HSE06 + SOC run on BaCaGa4O8 (Imm2), holes finished: Seebeck coefficient (1e+18 cm⁻³ doping, 300 K) = 664 uV/K, Seebeck coefficient (1e+19 cm⁻³ doping, 300 K) = 466 uV/K, Seebeck coefficient (1e+20 cm⁻³ doping, 300 K) = 272 uV/K, Seebeck coefficient (1e+21 cm⁻³ doping, 300 K) = 111 uV/K
r2SCAN + SOC run on cubic strontium zirconium trioxide (Pm-3m), n-type conduction finished: Seebeck coefficient (1e+18 cm⁻³ doping, 600 K) = -629 uV/K, Seebeck coefficient (1e+19 cm⁻³ doping, 600 K) = -432 uV/K, Seebeck coefficient (1e+20 cm⁻³ doping, 600 K) = -242 uV/K, Seebeck coefficient (1e+21 cm⁻³ doping, 600 K) = -93 uV/K
DFT (r2SCAN) run on barium divanadate (Ba2V2O7) (P-1), at 600 K finished: phonon frequency at which cumulative κ_lat reaches 50% of the total = 39 1/cm, phonon frequency at which cumulative κ_lat reaches 90% of the total = 114 1/cm
DFT (r2SCAN) run on mayenite electride (C12A7:e-) finished: average on-site force constant of Ca = 114 N/m, average on-site force constant of Al = 458 N/m, average on-site force constant of O = 252 N/m